compound & symmetry & system & theory & result \\
\hline
rock-salt LiCl & Fm-3m & +0.8% uniaxial strain along [001] & PBEsol & total energy per atom referenced to zero strain 0.124 meV/atom; stress along the uniaxial loading direction (positive for tension) 0.415 GPa \\
Sn2GeSi5 & R3m, no. 160 & +2% biaxial strain in the (100) plane & PBE & total energy per atom referenced to zero strain 8.664 meV/atom; direction-averaged in-plane stress σip (positive for tension) 2.742 GPa \\
Sc3TaO7 & C2221, no. 20 & +2% biaxial strain in the (001) plane & MACE-MPA-0 (machine-learned potential) & total energy per atom referenced to zero strain 7.449 meV/atom; direction-averaged in-plane stress σip (positive for tension) 4.854 GPa \\
TiO2 (anatase) & - & -2.25% uniaxial strain along [001], other dimensions held & PET-OMat-S (machine-learned potential) & total energy per atom referenced to zero strain 3.543 meV/atom; stress along the uniaxial loading direction (positive for tension) -4.339 GPa \\